Calculated properties

compound  symmetry  case  method  remark  result
am-HfO2 with a surface OH concentration of 6.7 per nm²  -  surface O atom (bonded to 2 Hf, and to Si of the adsorbate; 1.3 Å below the adsorbate-free surface's top heavy atom) beside intact adsorbed SiMeCl3, adsorbate coverage of 0.84 per nm²  r2SCAN on r2SCAN+rVV10 geometries  one small patch, and a learned potential made the glass; at best metastable, as a reacted form is lower; a bond of the surface opens  Bader charge of O (ground state) -1.50 e; Bader charge of O (with the core hole, counting its charge) -0.89 e
ordered Hf0.5Zr0.5O2  Pc  Si-C pair (Si_Hf–C_O), polar orthorhombic phase, Hf and Zr in alternate (001) planes, charge +2, on the O site with 2 Hf at 2.12 to 2.24 Å and 2 Zr at 2.15 to 2.26 Å, atom: O with 1 Si at 1.69 Å, 1 Zr at 2.19 Å and 1 Hf at 2.25 Å, 1.7 Å from the defect  r²SCAN  -  Bader charge of O (ground state) -1.49 e; change in the Bader charge of O (from the perfect crystal) -0.17 e
quartz (SiO2)  P3221  Li-Mg pair (Li_i–Mg_Si), charge state -1  r²SCAN  -  Bader charge of O (mean over 2 atoms 1.4 Å from the defect's centre) -1.60 e; Bader charge of Si (mean over 2 atoms 2.8 Å from the defect's centre) 3.21 e; Bader charge of O (mean over 2 atoms 2.8 Å from the defect's centre) -1.59 e; Bader charge of O (mean over 2 atoms 3.2 Å from the defect's centre) -1.63 e; Bader charge of O (mean over 2 atoms 3.7 Å from the defect's centre) -1.63 e; Bader charge of Si (mean over 2 atoms 3.7 Å from the defect's centre) 3.21 e